Simulation summary

When AuSnSe (Pnma, #62) is calculated with r²SCAN+rVV10, the formation energy from the elements is -0.2 eV per atom.
We ran DFT (r2SCAN) on Sr3Pt8Ag (R3m, #160) and found that its formation energy from the elements is -0.8 eV per atom.
We ran r²SCAN+rVV10 on RbKCd2Br6 (C2/c, #15) and found that its formation energy from the elements is -1.4 eV per atom.
When Y3Ag3TeS8 (R-3m, #166) is calculated with DFT (r2SCAN), the formation energy from the elements is -1.2 eV per atom.
When SrMgAu4Al2 (R-3m) is calculated with DFT (r2SCAN), the formation energy from the elements is -0.6 eV per atom.
When Cs2Ac2IrO7 (R-3c, #167) is calculated with DFT (r2SCAN), the formation energy from the elements is -2.3 eV per atom.
We ran r²SCAN+rVV10 on Ba2CeCdS5 (Cmc21, #36) and found that its formation energy from the elements is -2.0 eV per atom.
When CuCd2V2O8 (P-1, #2) is calculated with r²SCAN+U, the formation energy from the elements is -1.9 eV per atom.
We ran r²SCAN+rVV10 on Cs2Ag2Cl5 (P4/mmm) and found that its formation energy from the elements is -1.4 eV per atom.
When MgGaRhO4 (P4122) is calculated with DFT (r2SCAN), the formation energy from the elements is -2.0 eV per atom.
When NaInTeSe (Cc, #9) is calculated with r²SCAN+rVV10, the formation energy from the elements is -0.8 eV per atom.
We ran DFT (r2SCAN) on SrY2InO (P4/mmm) and found that its formation energy from the elements is -1.5 eV per atom.